{"compound": "glassy InGaZnO4", "system": "O atom (bonded to 1 In, 1 Ga and 1 Zn; 3.04 Å from the defect) at an O vacancy (charge +2; the missing O was bonded to 2 In and 1 Ga; nearest metals In at 2.3 Å, In at 2.5 Å, Ga at 3.0 Å, In at 3.2 Å and Ga at 3.4 Å)", "method": "LAK on r2SCAN geometries", "remark": "such values missed their lab check; a learned potential made the glass", "¹⁷O quadrupole coupling constant (C_Q) [MHz]": 4.64}
{"compound": "amorphous InGaZnO_x (In/Ga/Zn molar ratio 5/1/3)", "system": "O atom (of a hydroxyl; neighbours Ga at 1.92 Å (which has 4 O), Zn at 2.04 Å (4 O), In at 2.47 Å (6 O); H at 1.002 Å; 1.0 Å from the defect) at interstitial H (charge +1; as a hydroxyl; nearest metals Zn at 2.2 Å, Ga at 2.4 Å, In at 2.5 Å, In at 2.8 Å and In at 2.9 Å)", "method": "LAK on r2SCAN geometries", "remark": "such values missed their lab check; a learned potential made the glass", "¹⁷O quadrupole coupling constant (C_Q) [MHz]": -4.46, "quadrupolar asymmetry parameter ηQ": 0.55}